| Crystal | System | Theory | Remark | Difference between the polarities in the two interfaces' mean electron barrier (polarized up minus down) [eV] |
|---|---|---|---|---|
| short-circuited TiN(111)/Hf$_{0.5}$Zr$_{0.5}$O$_2$(001)/TiN(111) capacitor with a polar Pca2_1 film and Ti-terminated electrodes | 8 cation planes thick, ordered alloy, rock-salt TiN strained to fit the film, abrupt single-domain model, polarization counted from cubic fluorite, with Pt in place of the metal of the electrode's first plane at its top interface | TASK on r²SCAN+rVV10 geometries | not checked against measurements; an electrode reconstructed | 0.47 |